amorphous gallium zinc oxide with an atomic Ga:Zn ratio of 5:1, Ga atom (bonded to 4 O; 3.28 Å from the defect) at interstitial H (charge -1; as H on metal; nearest metals Zn at 1.7 Å, Ga at 1.7 Å, Zn at 2.8 Å, Ga at 3.1 Å and Ga at 3.1 Å) by r²SCAN (remark: not checked against measurements; a learned potential made the glass; usually not the lowest form at this charge; without the cell's charged background, about 0.2 eV higher per unit of positive charge; with the core hole its sign may differ) => Ga 1s binding energy shift without final-state effects, relative to the Ga average in the defect-free film -0.10 eV, ΔE_B(Ga 1s, initial state) with respect to the same site in the defect-free cell -0.18 eV
a-SiO2 functionalized with OH at 4.1 groups/nm², Cl atom (in Cl3Mo; bonded to Mo; accepting an H bond from O; one of 3 alike) of the adsorbed product of the step O-H* + O-MoCl4* → (O)2MoCl3* + HCl (earlier: MoCl5 binds at O-H and loses Cl as HCl), coverage 0.69 per nm² by r²SCAN+rVV10 (remark: one small patch, and a learned potential made the glass; the surface is metastable, as it has a lower form; the product may have lower forms) => length of the Cl–Mo bond 2.34 Å, H-to-acceptor distance in the hydrogen bond received from oxygen 2.50 Å, height above the topmost non-hydrogen atom of the adsorbate-free surface -0.3 Å
the reaction Ir(cyclo[C(CHCH3)CHCHCHCH])(chd)* → Ir(chd)* + cyclo[C(CHCH3)CHCHCHCH]* on Ir(111), chd: 1,3-cyclohexadiene by harmonic transition-state theory on r²SCAN+rVV10//rev-vdW-DF2 (remark: the same calculation in rev-vdW-DF2 missed its lab check on barriers; an adsorbate's ring lies on the surface, and has nearly left its metal) => log10 of the forward rate constant in s⁻¹ at 200 °C 7.5, log10 of the forward rate constant in s⁻¹ at 300 °C 8.7, log10 of the forward rate constant in s⁻¹ at 400 °C 9.5
4H-silicon carbide, C_i-H_i complex, net spin 1 μB at charge 0 and 0 μB at charge -1, in a metastable form at charge -1 by HISS + one-dimensional multiphonon theory with HSE06 coupling (remark: such values missed their lab check badly, and real capture can be far faster) => direct MPE electron capture cross section at 300 K (initial charge 0) 5.4e-16 cm²
diamond cubic silicon, Sb_Si-C_i complex, net spin 0 μB at charge +1 and 1 μB at charge 0 by r²SCAN (remark: this method missed its lab check) => trap level E_t − E_v (0/+) 0.37 eV, trap depth E_c − E_t (0/+) 0.40 eV
amorphous indium zinc oxide with an atomic In:Zn ratio of 1:3, Zn atom (bonded to 4 O; 3.55 Å from the defect) at an O vacancy holding two H (charge +2; as one H on metal and a hydroxyl; the missing O was bonded to 3 In and 1 Zn; nearest metals Zn at 1.7 Å, In at 2.0 Å, In at 2.6 Å, In at 3.0 Å and In at 3.6 Å) by r²SCAN (remark: such values missed their lab check; a learned potential made the glass; the sign means little, as η is near 1) => zinc-67 quadrupolar coupling C_Q 21.2 MHz, asymmetry parameter of the nuclear quadrupole interaction 0.96
B diffusion along the Σ9 (221)[1-10] symmetric tilt grain boundary in fcc Rh by r²SCAN (remark: this method missed its lab check) => energy of substitutional B relative to the lowest-energy B configuration there 1.14 eV, relative stability of the B interstitial (energy above the lowest-energy B state there) 0.00 eV
interstitial O near the interface of amorphous HfO2 on amorphous In2O3, 1.4 Å into the amorphous In2O3 from interface 1, bonded to 2 In + 1 O at charge +2, bonded to 4 In at charge -2 by HSE06 (remark: one site in one model) => net spin magnetic moment in charge state 0 0.00 μ_B, d_min of the O atom (bond to O, q = 0) 1.451 Å, IAO charge of the O atom, charge state 0 -0.45 e
m-hafnia, Ta_Hf-N_i complex, charge +1, spin 1/2, about C1 symmetry, nucleus: O with 3 Hf at 2.05 to 2.08 Å, 3.16 Å from the atom with the most spin by r²SCAN on HSE06 geometries (remark: this charge is never the stable one) => oxygen-17 quadrupole coupling constant (QCC) -1.06 MHz, Voronoi atomic spin population ρ 0.041 electrons
reaction TiI4* → TiI3* + I* on Al-terminated γ-TiAl(110) precovered with 17.5 Al per nm², 1.37 nm² cell by harmonic transition-state theory on r²SCAN+rVV10//rev-vdW-DF2 (remark: the same calculation in rev-vdW-DF2 missed its lab check on clean surfaces' barriers; the energy of spin polarization is rev-vdW-DF2's; an adsorbed state may be short-lived; it may split as it lands; the slab's lower magnetic state isn't used; may be too fast, as any rise to the separated fragments isn't counted; DFT didn't follow the whole path) => log10 of the forward rate constant in s⁻¹ at 200 °C 11.7, log10 of the forward rate constant in s⁻¹ at 300 °C 11.8, log10 of the forward rate constant in s⁻¹ at 400 °C 11.9
reaction Ti(N(CH3)2)2Cl2* + SiH3* → Ti(N(CH3)2)2Cl* + SiH3Cl* on Si/Ti-terminated C54-TiSi2(131) (axes a < b < c) by optB88-vdW//rev-vdW-DF2 (remark: this method puts whole depositions too far uphill) => reaction energy with each species adsorbed separately 0.13 eV
transfer of one I atom from adsorbed Al(Me-amd)I2 to the Al/Ir-terminated IrAl(110) surface to give adsorbed Al(Me-amd)I, Me-amd: N,N'-dimethylacetamidinate by rev-vdW-DF2 (remark: the barrier may be too low, as DFT didn't follow the whole path) => Al-I bond length in the transition state (breaking bond) 3.42 Å, magnitude of the TS imaginary frequency with the slab atoms held fixed 34 cm^-1, net atomic Bader charges summed over the adsorbate in the transition state 0.12 e, ZPE correction to E_a,fwd -0.01 eV
tetragonal (P42/nmc) Hf0.5Zr0.5O2 with Ba on 3.12% of the cation sites and compensating vacancies on 1.56% of the O sites, clamped to the polar phase's (001) plane at -2% biaxial strain, in its own lowest orientation, one quasi-random Zr16Hf15BaO63 cell by r²SCAN (remark: the same calculation in r2SCAN+rVV10 missed its lab check; the tetragonal cell is distorted, and is tetragonal only on average) => energy above the polar Pca2_1 film 43.7 meV per formula unit
Sn on Ga's site with added H near the interface of amorphous Al2O3 on β-Ga2O3(-201), 0.5 Å into the β-Ga2O3 from interface 1 by HSE06 (remark: one site in one model) => net spin magnetic moment in charge state 0 0.00 μ_B
solid Mo(C5H5)(allyl)(CO)2, molecular crystal, space group P21/c, 8 formula units per primitive cell, hypothetical packing copied from the Cr analogue, an ordered model of a disordered crystal by rev-vdW-DF2 (remark: this method missed its lab check on differences between like compounds) => zero-point energy change on sublimation -3.4 kJ mol⁻¹
fragmentation of surface-bound Mo(NH)(PF3)4 into surface-bound Mo(NH)(PF3)3 and PF3 on the (001) face of beta-Mo2N terminated by molybdenum and nitrogen by harmonic transition-state theory on rev-vdW-DF2 (remark: this method missed its lab check on barriers; further bonds break past the saddle) => log10 of the reverse rate constant in s⁻¹ at 300 °C, per site at unit coverages 7.7
HZO (space group Pc, No. 7), N_i, net spin 1 μB at charge 0 and 0 μB at charge -1 by r²SCAN => mass-weighted lattice relaxation ΔQ between the 0 and -1 charge states 5.22 amu^½ Å, maximum displacement of any atom between the q = 0 and q = -1 geometries 0.66 Å
amorphous indium zinc oxide with an atomic In:Zn ratio of 1:5, Zn atom (bonded to 4 O; 2.92 Å from the defect) at interstitial H (charge +1; as a hydroxyl; nearest metals Zn at 2.3 Å, Zn at 2.3 Å, Zn at 2.6 Å, Zn at 2.6 Å and Zn at 2.7 Å) by r²SCAN (remark: not checked against measurements; a learned potential made the glass; without the cell's charged background, about 0.2 eV higher per unit of positive charge; with the core hole its sign may differ) => Zn 1s binding energy shift without final-state effects, relative to the Zn average in the defect-free film 0.66 eV, ΔE_B(Zn 1s, initial state) with respect to the same site in the defect-free cell 0.10 eV
β-Si3N4(0001) surface terminated with 6.0 NH2 and 6.0 NH per nm², band of the twist of NH2 bonded to Hf and Si (mixed with the N-N stretch of NH2 bonded to Hf and N; wag of NH2 bonded to Hf and N; the higher in wavenumber of 2 such; 2 modes per cell) at the reacting site after the step N-HfCl3* + N2H4 → N-HfCl2(NHNH2)* + HCl (earlier: HfCl4 binds at N-H and loses Cl as HCl), 1.5 nm² cell by rev-vdW-DF2 (remark: not checked against measurements; the product may have lower forms) => IR intensity per cell with the field normal to the surface 4.9 km/mol
amorphous In-Ga-Zn-O (In:Ga:Zn = 2:1:3), O atom (neighbours Ga at 1.86 Å (which has 4 O), Zn at 1.89 Å (4 O), In at 2.15 Å (6 O)), defect-free, quenched sample 6 by r²SCAN ΔSCF (remark: not checked against measurements; a learned potential made the glass) => O 1s core-level binding energy shift relative to the O average in the defect-free film 0.38 eV
Ga2O3 in the amorphous phase, O atom (bonded to 3 Ga; 3.63 Å from the defect) at an O vacancy (charge 0; the missing O was bonded to 3 Ga; nearest metals Ga at 1.7 Å, Ga at 1.7 Å, Ga at 2.1 Å, Ga at 3.1 Å and Ga at 3.2 Å) by r²SCAN (remark: not checked against measurements; a learned potential made the glass; with the core hole its sign may differ) => O 1s binding energy shift without final-state effects, relative to the O average in the defect-free film -0.81 eV, ΔE_B(O 1s, initial state) with respect to the same site in the defect-free cell -0.09 eV
clean RuAl(110) slab, surface Ru atom (bonded to 6 Al and 4 Ru, and to C of the adsorbate; 0.1 Å above the adsorbate-free surface's top heavy atom; one of 4 alike) beside intact adsorbed MgCp2, coverage 1.00 per nm² by r²SCAN+rVV10 (remark: partly dissociated, with a bond stretched by over 18%; at best metastable, as a reacted form is lower) => shortest Ru–Al bond length 2.56 Å, longest Ru–Al bond length 2.64 Å, lower end of the Ru–Ru bond-length range 2.83 Å, largest bonded Ru–Ru distance 3.12 Å, Ru–C bond length to the adsorbate 2.43 Å
Ru2Si (space group Pnma, No. 62), unsupported nanowire of diameter 0.87 nm with its axis along [100], made, 24 atoms per repeat, as Ru16Si8 by r²SCAN (remark: partly reconstructed from the ideal cut) => mean bond-length relaxation (d_relaxed − d_ideal)/d_ideal from the ideal cut -1.0 %, greatest width of the nanowire between atomic centres 7.0 Å
Co(Me-amd)2 adsorbed on Co/Si-terminated CoSi(100) precovered with 2.6 Me-amd per nm², 1.56 nm² cell, Me-amd: N,N'-dimethylacetamidinate by r²SCAN+rVV10//rev-vdW-DF2 (remark: the same calculation in rev-vdW-DF2 missed its lab check on clean surfaces; the surface itself rearranges; the energy of spin polarization is rev-vdW-DF2's; the layer rearranges into a higher form than its reference, and a lower one may exist; the slab's lower magnetic state isn't used; may be bound too weakly, as this method favours another spin) => E_ad (negative = bound) -1.19 eV, change in adsorbate binding energy from the clean surface (positive = weakened, negative = strengthened) 3.79 eV
metal-ferroelectric-metal stack of (111)-oriented Pca2_1 Hf0.5Zr0.5O2 and Ir(111) electrodes at zero bias, 6 cation planes thick, ordered alloy, fcc Ir strained to fit the film, abrupt single-domain model, polarization counted from cubic fluorite, with 1/2 F added for each outermost cation at its top interface by LDA on r²SCAN+rVV10 geometries (remark: not checked against measurements; such voltages were far off in lab checks, mostly with the wrong sign) => top-minus-bottom electron barrier asymmetry at D = 0, expressed as a voltage 0.12 V
*MoBr4 + *SiH3 → *MoBr3 + *SiH3Br on Si-terminated Mo5Si3(110) by rev-vdW-DF2 (remark: this method missed its lab check; close to its periodic image, so may depend on the cell's size) => activation barrier from reactants adsorbed at infinite separation 1.22 eV
amorphous In-Ga-Zn oxide (In:Ga:Zn = 1:3:2), O atom (bonded to 1 Ga and 3 Zn; 3.48 Å from the defect) at an O vacancy holding one H (charge +1; as H on metal; the missing O was bonded to 2 Ga and 1 Zn; nearest metals Ga at 1.8 Å, Zn at 2.0 Å, Ga at 2.8 Å, Zn at 3.3 Å and Ga at 3.5 Å) by LAK on r²SCAN geometries (remark: such values missed their lab check; a learned potential made the glass; includes a lasting rearrangement of the glass) => nuclear quadrupole coupling constant C_Q of ¹⁷O 4.12 MHz
SiCl3OC(CH3)(CHC(CH3)(O))(a) → acac(a) + SiCl3(a) on CoSi2 (110) with Co/Si termination, acac: acetylacetonate by harmonic transition-state theory on r²SCAN+rVV10//rev-vdW-DF2 (remark: the same calculation in rev-vdW-DF2 missed its lab check on barriers; a lower, chelated state may have been missed; only an estimate, as no saddle converged) => log10 of the forward rate constant in s⁻¹ at 200 °C 6.7, log10 of the forward rate constant in s⁻¹ at 300 °C 7.7, log10 of the forward rate constant in s⁻¹ at 400 °C 8.4
indium vacancy (V_In) close to the interface of arsenic-terminated In0.5Ga0.5As(001) with Al2O3, 8.4 Å into the In0.5Ga0.5As from interface 2, the lower As-terminated (001) face of In0.5Ga0.5As against Al2O3, at a site bonded to 4 As by HSE06 (remark: one site in one model; a metastable level; the defect moves or rebonds away from this site; not converged with the cell's size; a broken-symmetry spin state; this method missed its lab check) => ε(+1/-1) − E_VBM, In0.5Ga0.5As 0.46 eV
atomic Cl adsorbed on Si-terminated MnP-type RhSi(011) (axes b < a < c) precovered with 8.8 Cl per nm², 1.58 nm² cell by optB88-vdW//rev-vdW-DF2 (remark: the same calculation in rev-vdW-DF2 missed its lab check on clean surfaces) => E_ad (negative = bound) -2.68 eV, change in adsorbate binding energy from the clean surface (positive = weakened, negative = strengthened) 0.95 eV
amorphous gallium zinc oxide with an atomic Ga:Zn ratio of 1:5, O atom (neighbours Ga at 1.83 Å (which has 4 O), Zn at 1.90 Å (4 O), Zn at 2.09 Å (3 O); 2.58 Å from the defect) at an O vacancy with one H 2.1 Å away (charge -1; as H on metal; the missing O was bonded to 1 Ga and 2 Zn; the metals nearest to the vacant site are Ga at 1.4 Å, Zn at 1.7 Å, Zn at 1.7 Å, Zn at 2.9 Å and Ga at 3.2 Å) by r²SCAN (remark: not checked against measurements; a learned potential made the glass; metals trap two of the electrons, and in HSE06 such forms are almost never as stable as charge +1; without the cell's charged background, about 0.2 eV higher per unit of positive charge; with the core hole its sign may differ) => O 1s binding energy shift without final-state effects, relative to the O average in the defect-free film -0.54 eV, ΔE_B(O 1s, initial state) with respect to the same site in the defect-free cell -0.54 eV
(001)-oriented polar orthorhombic Hf0.5Zr0.5O2 (space group Pca2_1) between short-circuited titanium-terminated TiN(111) electrodes, 8 cation planes thick, ordered alloy, rock-salt TiN strained to fit the film, single domain, polarization counted from cubic fluorite, with Si in place of all the outermost cations at its top interface, polarized toward the top interface, planes counted from the interface that the polarization points away from by r²SCAN+rVV10 (remark: not checked against measurements; an interface reacted) => plane-resolved DOS at E = E_F in cation plane no. 7 0.041 per eV per cation, plane-resolved DOS at E = E_F in cation plane no. 8 0.037 per eV per cation